Simulation summary

1. unsupported 6-cation-layer ZrO$_{2}$ (101) slab cleaved from the tetragonal P42/nmc phase, clean film indexed on a 3.6 × 3.6 × 5.2 Å cell, 1 Ce_Zr per 45 Å² surface supercell, dopants just beneath the outermost cation layer: PBEsol on r2SCAN+rVV10 geometries (remark: the same calculation in r2SCAN+rVV10 missed its lab check) segregation energy from the film's middle (negative if favorable) -0.047 eV per Ce